With DFT-PBEsol, we obtain for SrH2PbO2Br2 in Cm a computed band gap of 3.11 eV.